aqueous [Co(CH2N5)(H2O)5]²⁺, octahedral, quintet, ligand bound by 1 ring N; ligand, in any protonation state: 5-aminotetrazolate; B3LYP-D4/C-PCM with 12 explicit outer waters (remark: a ligand is largely a radical, so the oxidation state is only formal); d$_{av}$(Co–N_ring): 2.212 Å; mean Co–O(water) bond distance: 2.130 Å; count of donated hydrogen bonds to outer-sphere water: 10; number of hydrogen bonds donated to the solute by outer-shell water molecules: 3